crystal, method, result
oxygen on a monolayer of Ir on Ir on Ru(0001) at -4.2% strain, the mean of r²SCAN and BEEF-vdW, energy of adsorption of oxygen at 1/4 ML surface coverage -1.40 eV; differential O adsorption energy from 1/4 to 1/2 ML -0.857 eV; Δφ(θ = 1/4 ML) 0.31 eV; vertical vibrational frequency of oxygen at a coverage of 1/4 monolayer 549 1/cm; energy of interchanging the first and second layers of the O-covered surface 0.00 eV per atom
chemisorbed O on 1 ML Ni/Cu(111) strained by -4%, PET-MAD (a learned potential), energy of adsorption of oxygen at 1/4 ML surface coverage -3.64 eV; differential O adsorption energy from 1/4 to 1/2 ML -2.46 eV; E_ads(O) from 1/2 to 1 ML -0.659 eV; vertical vibrational frequency of oxygen at a coverage of 1/4 monolayer 560 1/cm
oxygen on a monolayer of Ru on Os on Pd(111) at +4% strain, r²SCAN (VASP), energy of adsorption of oxygen at 1/4 ML surface coverage -3.35 eV; differential O adsorption energy from 1/4 to 1/2 ML -2.57 eV; E_ads(O) from 1/2 to 1 ML -2.15 eV
O/Ta(110), "BEEF-vdW (Quantum ESPRESSO, free layers: 2, layers: 4, spin orbit: False)", energy of adsorption of oxygen at 1/4 ML surface coverage -4.86 eV; Δφ(θ = 1/4 ML) -0.23 eV
chemisorbed O on 1 ML Rh/Ir(111) strained by +2%, BEEF-vdW (VASP), energy of adsorption of oxygen at 1/4 ML surface coverage -1.70 eV; Δφ(θ = 1/4 ML) 0.64 eV
oxygen on a monolayer of Pt on Ir on Pt(111) at +3% strain, PET-MAD (a learned potential), energy of adsorption of oxygen at 1/4 ML surface coverage -2.25 eV; differential O adsorption energy from 1/4 to 1/2 ML -1.71 eV; E_ads(O) from 1/2 to 1 ML -0.854 eV; vertical vibrational frequency of oxygen at a coverage of 1/4 monolayer 413 1/cm
O on Re(0001) under +6.5% strain, r²SCAN (our DFT code), energy of adsorption of oxygen at 1/4 ML surface coverage -4.16 eV; differential O adsorption energy from 1/4 to 1/2 ML -4.05 eV; E_ads(O) from 1/2 to 1 ML -3.58 eV; vertical vibrational frequency of oxygen at a coverage of 1/4 monolayer 476 1/cm
O on Co(0001) under +0.8% strain, "r²SCAN (VASP, free layers: 2, k points: 12, layers: 4)", energy of adsorption of oxygen at 1/4 ML surface coverage -2.78 eV; differential O adsorption energy from 1/4 to 1/2 ML -1.91 eV; E_ads(O) from 1/2 to 1 ML -1.07 eV; Δφ(θ = 1/4 ML) 0.57 eV
O/Rh(111), "r²SCAN (VASP, four layers)", energy of adsorption of oxygen at 1/4 ML surface coverage -2.08 eV; differential O adsorption energy from 1/4 to 1/2 ML -1.71 eV; E_ads(O) from 1/2 to 1 ML -0.769 eV
chemisorbed O on 1 ML Pd/Os(0001) strained by +1.6%, PET-MAD (a learned potential), energy of adsorption of oxygen at 1/4 ML surface coverage -1.90 eV; differential O adsorption energy from 1/4 to 1/2 ML -1.26 eV; E_ads(O) from 1/2 to 1 ML -0.103 eV; vertical vibrational frequency of oxygen at a coverage of 1/4 monolayer 439 1/cm
oxygen on the (111) face of aluminum with a layer of rhenium just beneath the top atomic layer, HSE06 (VASP), energy of adsorption of oxygen at 1/4 ML surface coverage -4.22 eV; differential O adsorption energy from 1/4 to 1/2 ML -4.56 eV; E_ads(O) from 1/2 to 1 ML -5.32 eV; Δφ(θ = 1/4 ML) 0.50 eV
chemisorbed O on 1 ML Ir/Os(0001) strained by -5%, the mean of r²SCAN and BEEF-vdW, energy of adsorption of oxygen at 1/4 ML surface coverage -1.25 eV; differential O adsorption energy from 1/4 to 1/2 ML -0.888 eV; Δφ(θ = 1/4 ML) 0.43 eV; vertical vibrational frequency of oxygen at a coverage of 1/4 monolayer 527 1/cm; energy of interchanging the first and second layers of the O-covered surface -0.19 eV per atom
O-covered Pt monolayer on Pt/Pd(111) under a strain of +2.2%, r²SCAN (our DFT code), energy of adsorption of oxygen at 1/4 ML surface coverage -1.43 eV; Δφ(θ = 1/4 ML) 0.06 eV
oxygen on a monolayer of V on Pt(111) at +4% strain, PET-MAD (a learned potential), energy of adsorption of oxygen at 1/4 ML surface coverage -6.64 eV; differential O adsorption energy from 1/4 to 1/2 ML -6.25 eV; E_ads(O) from 1/2 to 1 ML -5.60 eV; vertical vibrational frequency of oxygen at a coverage of 1/4 monolayer 480 1/cm
chemisorbed O on 1 ML Re/Pt(111) strained by +3%, HSE06 (our DFT code), energy of adsorption of oxygen at 1/4 ML surface coverage -3.96 eV; differential O adsorption energy from 1/4 to 1/2 ML -3.55 eV; Δφ(θ = 1/4 ML) -0.27 eV
oxygen on the (0001) face of titanium with a layer of rhodium just beneath the top atomic layer, PET-MAD (a learned potential), energy of adsorption of oxygen at 1/4 ML surface coverage -7.17 eV; differential O adsorption energy from 1/4 to 1/2 ML -7.06 eV; E_ads(O) from 1/2 to 1 ML -6.40 eV; vertical vibrational frequency of oxygen at a coverage of 1/4 monolayer 460 1/cm
oxygen on a monolayer of Fe on Ni(111), r²SCAN (our DFT code), energy of adsorption of oxygen at 1/4 ML surface coverage -3.37 eV; differential O adsorption energy from 1/4 to 1/2 ML -2.31 eV; E_ads(O) from 1/2 to 1 ML -1.35 eV; vertical vibrational frequency of oxygen at a coverage of 1/4 monolayer 523 1/cm
oxygen on a monolayer of Zn on Rh(111), the mean of r²SCAN and BEEF-vdW, energy of adsorption of oxygen at 1/4 ML surface coverage -1.84 eV; differential O adsorption energy from 1/4 to 1/2 ML -1.23 eV; E_ads(O) from 1/2 to 1 ML 0.779 eV; Δφ(θ = 1/4 ML) 0.81 eV; vertical vibrational frequency of oxygen at a coverage of 1/4 monolayer 418 1/cm; energy of interchanging the first and second layers of the O-covered surface 0.13 eV per atom
oxygen on +8.3%-strained Os_ML/Au/Pt(111), the mean of r²SCAN and BEEF-vdW, energy of adsorption of oxygen at 1/4 ML surface coverage -3.54 eV; differential O adsorption energy from 1/4 to 1/2 ML -3.79 eV; E_ads(O) from 1/2 to 1 ML -2.25 eV; vertical vibrational frequency of oxygen at a coverage of 1/4 monolayer 411 1/cm; energy of interchanging the first and second layers of the O-covered surface 0.43 eV per atom
oxygen on Ir(111) at +0.8% strain, HSE06 (our DFT code), energy of adsorption of oxygen at 1/4 ML surface coverage -1.24 eV; differential O adsorption energy from 1/4 to 1/2 ML -1.27 eV; E_ads(O) from 1/2 to 1 ML -0.512 eV; Δφ(θ = 1/4 ML) 0.60 eV
O/Rh/Rh/Os(0001), the mean of r²SCAN and BEEF-vdW, energy of adsorption of oxygen at 1/4 ML surface coverage -2.21 eV; differential O adsorption energy from 1/4 to 1/2 ML -1.54 eV; E_ads(O) from 1/2 to 1 ML -0.881 eV; energy of interchanging the first and second layers of the O-covered surface 0.00 eV per atom
O on V/Ni/V(110) (ε = -4.8%), PET-MAD (a learned potential), energy of adsorption of oxygen at 1/4 ML surface coverage -6.00 eV; differential O adsorption energy from 1/4 to 1/2 ML -5.43 eV; E_ads(O) from 1/2 to 1 ML -4.08 eV; vertical vibrational frequency of oxygen at a coverage of 1/4 monolayer 512 1/cm
oxygen on +8.2%-strained Mg_ML/Au/Pt(111), PET-MAD (a learned potential), energy of adsorption of oxygen at 1/4 ML surface coverage -5.28 eV; differential O adsorption energy from 1/4 to 1/2 ML -5.26 eV; E_ads(O) from 1/2 to 1 ML -4.35 eV; vertical vibrational frequency of oxygen at a coverage of 1/4 monolayer 352 1/cm
O on Pd(111) under -4.5% strain, PET-MAD (a learned potential), energy of adsorption of oxygen at 1/4 ML surface coverage -1.93 eV; differential O adsorption energy from 1/4 to 1/2 ML -1.13 eV; E_ads(O) from 1/2 to 1 ML 0.534 eV; vertical vibrational frequency of oxygen at a coverage of 1/4 monolayer 498 1/cm